Computed values

With r2SCAN, we obtain for the (100) surface of CsVSSe$_{2}$ (P-1) (10.9 Å film) a conduction band minimum below the vacuum level of 3.71 eV. Calculations on the (100) surface of GaI2 (C2) (12.4 Å film) with PBEsol yield a conduction band minimum below the vacuum level of 3.97 eV. With PBEsol, we obtain for the (101) surface of Lu2MoO6 (I-42m) (15.4 Å film) a conduction band minimum below the vacuum level of 3.46 eV. Calculations on the (010) surface of Ta$_{3}$O$_{7}$F (Cmmm) (16.0 Å film) with EV93 yield a conduction band minimum below the vacuum level of 2.47 eV. Calculations on the (010) surface of AgBi$_{2}$O$_{3}$F (P2$_{1}$/m) (8.9 Å film) with optPBE-vdW yield a conduction band minimum below the vacuum level of 3.31 eV. With PBEsol, we obtain for a (11-20) film of HfTe (about 7 Å thick, with Se for the outermost Te) a conduction band minimum below the vacuum level of 3.62 eV. With r2SCAN, we obtain for a neutral I-on-V antisite in a sheet of MgVI4 (36-atom cell) a conduction band minimum below the vacuum level of 5.20 eV. With HSE06, we obtain for the (010) surface of MgCuInTe$_{3}$ (Cm) (8.9 Å film) a conduction band minimum below the vacuum level of 3.49 eV. Calculations on the (100) surface of Ba$_{2}$MgP$_{2}$ (Cmc2$_{1}$) (6.6 Å film) with BEEF-vdW yield a conduction band minimum below the vacuum level of 3.30 eV. With PBEsol, we obtain for the (001) surface of PtGeTe (P2$_{1}$3) (9.4 Å film) a conduction band minimum below the vacuum level of 4.75 eV. With rev-vdW-DF2, we obtain for the (11-20) surface of GaB$_{3}$N$_{3}$P (P3m1) (4.3 Å film) a conduction band minimum below the vacuum level of 4.79 eV. With HSE06, we obtain for the (10-10) surface of Ba$_{2}$TiMnSe$_{6}$ (P-3m1) (12.0 Å film) (remark: not the ground state; doubtful) a conduction band minimum below the vacuum level of 4.08 eV.